DFT results

* Ga2Al2BSb5 in #160: LDA (remark: doubtful: it includes the strain energy of another functional's geometry) energy of formation 0.09 eV/atom
* Na2YScS4 in #10: HSE06 energy of formation -2.01 eV/atom
* CsKO2Cl in #8: r2SCAN energy of formation -1.34 eV/atom
* Ag8SF6 in R-3: LDA (remark: doubtful: it includes the strain energy of another functional's geometry) energy of formation -0.84 eV/atom
* Sc2NaCuO4 in #166, 1/1 SL: r2SCAN energy of formation -2.74 eV/atom
* IrB2 in Pmmn: LDA energy of formation -0.16 eV/atom
* Y6Sb3TeSe2 in #12: PBEsol energy of formation -1.46 eV/atom
* MgAl2SeSTe2 in #1: r2SCAN+SOC energy of formation -0.97 eV/atom
* NbMnTe4 in #10: HSE06 (remark: doubtful: it includes the strain energy of another functional's geometry) energy of formation -0.40 eV/atom
* KCd2InSe4 in #121: PBEsol (remark: doubtful: it relaxed to a cell whose proportions differ from the given one's by over 8%) energy of formation -0.64 eV/atom
* ZrSi in #216: HSE06 (remark: doubtful: it includes the strain energy of another functional's geometry) energy of formation 0.40 eV/atom; vs measured: ZrSi (phase not stated): formation enthalpy = -155 kJ/mol (298 K)
* Sr2ZnO2Cl2 in C2/m: AM05 energy of formation -2.47 eV/atom